Simulation summary

| crystal | space group | case | theory | remark | result |
|---|---|---|---|---|---|
| CaMoO<sub>4</sub> | C2/m | valence-band holes | HSE06 + SOC | The holes are so heavy that they may hop rather than move in bands, which the calculation assumes | Seebeck coefficient (1e+18 cm⁻³ doping, 300 K) 748 μV/K; Seebeck coefficient (1e+19 cm⁻³ doping, 300 K) 550 μV/K; Seebeck coefficient (1e+20 cm⁻³ doping, 300 K) 351 μV/K; Seebeck coefficient (1e+21 cm⁻³ doping, 300 K) 154 μV/K |
| SrSbF5 | Pbcm | at 300 K | r²SCAN | - | κ<sub>L</sub> along a 0.78 W m-1 K-1; lattice thermal conductivity along [010] 0.85 W m-1 K-1; c-axis phonon thermal conductivity k<sub>ph</sub> 1.2 W m-1 K-1 |